Computed values

crystalline Hf<sub>3</sub>MoC<sub>4</sub>/Al<sub>2</sub>O<sub>3</sub> interface, interfacial oxygen 4.5 nm⁻² / r²SCAN (remark: a learned potential made the glass; this method failed its lab check) / effective work function of the metal on the dielectric: 3.969 eV
Al(111) on top of Sn-ended SrSnO<sub>3</sub>(010) / r²SCAN+rVV10 (remark: this method failed its lab check) / ideal work of separation (W<sub>sep</sub>): 2.05 J/m² / work of adhesion (lesser of the work of separation and twice the metal surface energy): 2.05 J/m² / angle of contact: 6 degrees
crystalline HfNbN<sub>2</sub>/HfSiO<sub>4</sub> interface, interfacial oxygen 2 nm⁻² / r²SCAN (remark: a learned potential made the glass) / separated-electrode WF: 4.713 eV / work of adhesion W<sub>ad</sub> for rigid separation: 2.774 J/m²
BaCu/ZrO<sub>2</sub> interface / r²SCAN (remark: a learned potential made the glass; this method failed a lab check: effective work function on HfO₂) / effective work function of the metal on the dielectric: 3.564 eV
cubic CoAl(111)/fcc Au(111) interface / r²SCAN+rVV10 / separation work: 3.19 J/m² / shortest interatomic distance across the interface: 2.50 angstrom / contact potential difference Φ(CoAl) − Φ(Au): -0.74 eV
MAX-phase Ti<sub>2</sub>AlN(10-10)/cubic GaSb(110) interface / r²SCAN+rVV10 (remark: this method failed a lab check: work of separation) / separation work: 1.11 J/m²
Pnma MoO3(100) on Pnma Sn2S3(001) / r²SCAN+rVV10 with HSE06 band edges / barrier height for holes going from MoO<sub>3</sub> to Sn<sub>2</sub>S<sub>3</sub>: -2.34 eV / barrier height for electrons going from Sn<sub>2</sub>S<sub>3</sub> to MoO<sub>3</sub>: -0.36 eV
hexagonal Nb<sub>3</sub>Te<sub>4</sub>(10-10)/orthorhombic Na<sub>2</sub>PtO<sub>2</sub>(001) interface / r²SCAN+rVV10 (remark: this method failed a lab check: work of separation) / separation work: 0.85 J/m²